Crystal & Space group & Case & Functional & Remark & Mean electron mass [m_e] \\
\hline
calcium hafnium nitride (CaHfN$_2$) & P4/nmm & - & r2SCAN meta-GGA & doubtful & 0.37 \\
magnesium indium oxide (Mg$_3$In$_2$O$_6$) & R3m & - & r2SCAN+rVV10 & - & 0.35 \\
lead zinc selenide (PbZnSe$_2$) & I$\bar{4}$2d & - & r2SCAN+rVV10 & doubtful & 0.41 \\
CsBrF$_6$ (cesium hexafluorobromate) & R$\bar{3}$m & [0001] axis strained uniaxially by +3% & DFT (PBEsol) & doubtful & 2.69 \\
zinc hafnium oxide (ZnHfO$_3$) & R$\bar{3}$ & - & DFT (PBEsol) & - & 0.39 \\
Li14P2N6O3 & P-3 & - & DFT (PBEsol) & - & 0.65 \\
C$_{10}$H$_8$N$_2$S$_2$ & P2$_1$/c & at p = 1.5 GPa & r2SCAN+D3(BJ) & doubtful: the cell isn't fully relaxed & 1.29 \\
ordered Ga$_{0.2}$Al$_{0.8}$As$_{0.2}$Sb$_{0.8}$ & Imm2 & at p = 3 GPa & revTPSS & - & 0.15 \\
ZrSiC2 & P3m1 & +0.75% biaxial strain in the (0001) plane & DFT (PBEsol) & - & 0.31 \\
Sc$_2$SeTe$_2$ & R3m & -1.2% biaxial strain parallel to (0001) & r2SCAN+rVV10 & - & 0.51 \\
Ga3Al2P4As & R3m & +1.5% biaxial strain in the (0001) plane & DFT (PBEsol) & doubtful & 0.36 \\
C$_4$H$_4$GaI$_3$N$_2$ & P$\bar{1}$ & +1.6% biaxial strain parallel to (001) & r2SCAN+D3(BJ) & doubtful & 4.64 \\
Sr2Ga2O5 & Immm & - & DFT-LDA & - & 0.46 \\
ordered Cs$_2$AuAs$_{0.5}$P$_{0.5}$ & Amm2 & [100] axis strained uniaxially by -0.8% & GLLB-SC & doubtful & 0.48 \\
CsMg$_3$ZnPAs$_2$ & Pmm2 & -1.5% biaxial strain parallel to (010), zero out-of-plane strain & r2SCAN meta-GGA & - & 0.33 \\
CS$_{14}$ & R$\bar{3}$m & at p = 1.5 GPa & rVV10 & - & 0.46 \\
strontium lead selenide (SrPbSe$_2$) & P4/mmm & - & DFT (PBEsol) & - & 0.13 \\
C$_7$H$_6$Cl$_4$N$_2$O$_2$ & Cc & - & DFT-LDA & - & 2.84 \\
Ga$_3$Al$_3$Sb$_2$PAs$_3$ & Cm & [100] axis strained uniaxially by -3% & HSE06 hybrid DFT & - & 0.25 \\
tetragonal AlGeTaO₆ & #102 & +2% uniaxial strain along [001] & r2SCAN meta-GGA & - & 0.74 \\
TiSiO$_4$ (titanium orthosilicate) & Cmmm & - & AM05 & - & 0.80 \\
K2NaTa3O9 & P-3m1 & - & r2SCAN meta-GGA & - & 0.42 \\
ordered GeSe$_{0.75}$Te$_{0.25}$ & Pm & uniaxial [010] strain of +1.6%, laterally clamped & optPBE-vdW & - & 0.24 \\
ilmenite-type lithium niobate & - & [1$\bar{1}$00] axis strained uniaxially by +1.5% & vdW-DF-cx & doubtful & 2.19 \\
sodium rhodium sulfide (NaRhS$_2$) & P$\bar{3}$m1 & - & DFT (PBEsol) & - & 0.36 \\
ordered Sr$_{0.5}$Ca$_{0.5}$AgO$_2$ & C2/c & - & PBEsol+D3(BJ) & - & 0.45 \\
double perovskite tricalcium tungstate & - & +1.5% biaxial strain parallel to (100) & DFT (PBEsol) & - & 1.10 \\
tetragonal SrHfO3 & I4/mcm & -0.75% uniaxial strain along [110] & GLLB-SC & - & 0.69 \\
SeOH$_2$ & Pca2$_1$ & at p = 3 GPa & r2SCAN+D3(BJ) & - & 0.36 \\
LuBiC$_3$N$_6$ & R3 & - & DFT (PBEsol) & - & 1.16 \\
Sr$_4$Sb$_2$S & I4/mmm & - & DFT (PBEsol) & - & 0.28 \\
RbSbF$_4$ & C2 & in the CsSbF$_4$ lattice & mTASK & doubtful & 1.69 \\